r²SCAN predicts that Si at the Σ11 [1-10] symmetric tilt grain boundary with (332) boundary plane in fcc Al (replacing Al, 0.89 solute atoms per nm²) has a minimum Si-Al internuclear distance of 2.59 angstrom and a GB expansion along the plane normal, referenced to the clean GB of -0.04 angstrom.